Calculated properties

* ordered Cd0.75Hg0.25S0.75Se0.25 (space group P3m1, no. 156): r²SCAN volume 26.4 Å³ per atom
* PtLiKF6 (space group P312, no. 149): GGA-PBEsol static dielectric constant 4.7